Calculated properties

At the HLE17 level, Co$_{3}$Al$_{2}$Ge$_{2}$ [Immm, no. 71] shows an electronic density of states near the Fermi level (within about 0.2 eV) of 0.510 states/eV per atom.
At the WC level, Ti$_{2}$NbAu [P4/mmm, no. 123] (on the lattice of Zr2NbAu) shows an electronic density of states near the Fermi level (within about 0.2 eV) of 1.297 states/eV per atom and an average Fermi velocity of 2.790 10⁵ m/s.
According to DFT (r2SCAN), 1T-ZrTe$_{2}$ [P$\bar{3}$m1, no. 164] (+3% uniaxial strain along [11-20], other dimensions held) has an electronic density of states near the Fermi level (within about 0.2 eV) of 0.182 states/eV per atom and an average Fermi velocity of 3.479 10⁵ m/s.
According to DFT (r2SCAN), Dy$_{2}$AsO$_{2}$ [I4/mmm, no. 139] has an electronic density of states near the Fermi level (within about 0.2 eV) of 0.398 states/eV per atom, a DOS spin polarization near E$_{F}$ of -60.73 % and a max. atomic spin moment m$_{s}$ of 4.833 μ_B.
According to optB88-vdW, LaCo$_{2}$Al$_{2}$B [P4/mmm, no. 123] has an electronic density of states near the Fermi level (within about 0.2 eV) of 0.629 states/eV per atom, a DOS spin polarization near E$_{F}$ of 9.10 % and a max. atomic spin moment m$_{s}$ of 0.510 μ_B.
At the PBEsol+SOC level, CaLaAgGa [F$\bar{4}$3m, no. 216] (on the lattice of CaLaCuGa) shows an electronic density of states near the Fermi level (within about 0.2 eV) of 0.671 states/eV per atom.
At the vdW-DF-cx level, SrPdCd$_{4}$ [P$\bar{6}$m2, no. 187] (on the lattice of SrPdAg4) shows an electronic density of states near the Fermi level (within about 0.2 eV) of 0.507 states/eV per atom.
According to optB86b-vdW, face-centered cubic Pt (+2.25% biaxial strain in the (111) plane, other dimensions held) has an electronic density of states near the Fermi level (within about 0.2 eV) of 1.956 states/eV per atom, an average Fermi velocity of 3.899 10⁵ m/s, a ħω_p (directional average) of 8.294 eV, an intraband plasma frequency ω$_{p}$ (E ∥ ab) of 8.164 eV, a bare c-axis plasma frequency ω$_{p}$,c of 8.547 eV and an orientationally averaged ρλ figure of merit of 3.713 10⁻¹⁶ Ω m². Experimentally, unstrained Pt (Fm-3m) has a plasma energy of 6.6 eV (300 K, infrared Drude fit). Experimentally, unstrained Pt (fcc, Fm-3m) has a plasma energy of 5.15 eV (optical).